DFT results

When La4O in P63mc, #186 (non-spin-polarized) is calculated with r²SCAN, the theoretical bandgap energy is 0.00 eV. When a neutral Ga vacancy in LiHfRh4Ga2 in P4/mmm (Ga-rich) is calculated with r²SCAN, the defect formation enthalpy ΔHf is 3.93 eV.